Simulation summary

gas-phase electron-impact dissociative ionization e + Cr(CO)$_{5}$(NH$_{3}$) → Cr(CO)$_{5}$⁺ + NH$_{3}$ + 2e by r2SCAN-D4//ωB97X-D3(BJ) (remark: not checked against measurements; the double hybrid and the other functionals disagree; a ground state's spin is unsure) -> thermochemical threshold at 0 K 9.66 eV
gas-phase ion-pair formation e⁻ + NbPhCl4 → NbCl4⁻ + Ph⁺ + e⁻ by r2SCAN-D4//ωB97X-D3(BJ) (remark: not checked against measurements) -> thermochemical threshold at 0 K 7.90 eV
gas-phase dissociative ionization e⁻ + SbH2(NEt2) → SbH(NEt2) + H⁺ + 2 e⁻ by B2GP-PLYP-D3(BJ)//ωB97X-D3(BJ) (remark: not checked against measurements) -> thermochemical threshold at 0 K 16.10 eV
gas-phase dissociative ionization e⁻ + Mo(MeCp)(NO) → Mo(NO) + MeCp⁺ + 2 e⁻ by CCSD(T)//ωB97X-D3(BJ) (remark: not checked against measurements; some of this molecule's thresholds have a large triples correction; a ground state's spin is unsure; spin-contaminated) -> thermochemical threshold at 0 K 11.89 eV